At the HSE06-D3(BJ)//r²SCAN+rVV10 level, the reaction Ti* + 4 CH3SH(g) → Ti vacancy holding 4 H + Ti(SCH3)4(g) at a top Ti atom (originally bonded to 5 O) on (110) face of rutile TiO$_2$ without adsorbates (1.15 nm² cell) (remark: r2SCAN+rVV10 missed its lab check on which materials etch; sensitive to the slab's thickness) shows an overall energy of reaction per atom etched of 0.71 eV.